DFT results

Formula; Case; Method; Remark; C_Q(⁷¹Ga) [MHz]; Quadrupolar asymmetry parameter η_Q
amorphous In-Ga-Zn oxide (In:Ga:Zn = 1:4:1); "Ga atom (neighbours O at 1.83, 1.84 and 1.89 Å; H at 1.56 Å; nearest metal Ga at 3.12 Å; 1.5 Å from the defect) at an O vacancy holding two H (charge +2; as one H on metal and a hydroxyl; the missing O was bonded to 3 Ga; nearest metals Ga at 1.5 Å, Zn at 2.9 Å, Ga at 3.0 Å, Ga at 3.0 Å and Ga at 3.0 Å)"; r²SCAN; "such values missed their lab check; a learned potential made the glass; includes a lasting rearrangement of the glass"; -19.7; 0.44
gallium zinc oxide (amorphous, 5 Ga per 1 Zn); Ga atom (bonded to 4 O at 1.80 to 1.89 Å) (the 2nd highest in coupling of 3 such), pristine, quenched model 5; r²SCAN; "such values missed their lab check; a learned potential made the glass; the sign means little, as η is near 1"; -17.4; 0.93
amorphous form of Ga2O3; "Ga atom (bonded to 4 O; 3.50 Å from the defect) at interstitial H (charge -1; as a hydroxyl; nearest metals Ga at 2.4 Å, Ga at 2.4 Å, Ga at 2.9 Å, Ga at 3.3 Å and Ga at 3.4 Å)"; r²SCAN; "such values missed their lab check; a learned potential made the glass; metals trap two of the electrons; includes a lasting rearrangement of the glass"; -14.1; 0.60
amorphous Ga-Zn oxide (Ga:Zn = 2:1); "Ga atom (with a share of the trapped electrons; neighbours O at 1.90, 1.98, 2.03 and 2.18 Å; nearest metal Ga at 2.53 Å; 1.55 Å from the defect) at an O vacancy with one H 2.6 Å away (charge -1; as H on metal; the missing O was bonded to 3 Ga; the metals nearest to the vacant site are Ga at 1.4 Å, Ga at 1.6 Å, Ga at 2.2 Å, Ga at 3.4 Å and Zn at 3.4 Å)"; LAK on r²SCAN geometries; "such values missed their lab check; a learned potential made the glass; metals trap two of the electrons"; -19.4; 0.47
indium gallium oxide (amorphous, 1 In per 5 Ga); "Ga atom (bonded to 5 O; 2.49 Å from the defect) at an O vacancy with two H 4.2 and 7.2 Å away (charge +2; as one H on metal and a hydroxyl; the missing O was bonded to 3 Ga; the metals nearest to the vacant site are Ga at 1.9 Å, Ga at 2.2 Å, Ga at 2.3 Å, Ga at 3.0 Å and Ga at 3.0 Å)"; r²SCAN; "such values missed their lab check; a learned potential made the glass"; -34.4; 0.33
indium gallium oxide (amorphous, 1 In per 2 Ga); "Ga atom (bonded to 4 O; 3.23 Å from the defect) at interstitial H (charge +1; as a hydroxyl; nearest metals Ga at 2.4 Å, Ga at 2.5 Å, In at 3.0 Å, Ga at 3.2 Å and Ga at 3.3 Å)"; r²SCAN; "such values missed their lab check; a learned potential made the glass; includes a lasting rearrangement of the glass"; 17.1; 0.59